* cadmoselite (cadmium(II) selenide), point defect Si_Se, 1 of 18 replaced: r2SCAN+D3(BJ) net spin moment of the cell 2 μB, largest spin moment on one atom 0.589 μB
* Mg2Zn5FeSe4Te4 (P3m1), distant pair: TM net spin moment of the cell 8 μB, largest spin moment on one atom 3.319 μB
* LiMnAs (P4/nmm), neutral point defect V_As, calculated in a cell of 24 atoms: PBEsol (remark: doubtful: a missing or small moment may come from starting with too little spin, or none) net spin moment of the cell 0.001 μB
* CaF2 (Fm-3m), W substituting for Ca, 1 in 8: LDA+U (remark: doubtful: the cell isn't fully relaxed) net spin moment of the cell 2 μB, largest spin moment on one atom 1.547 μB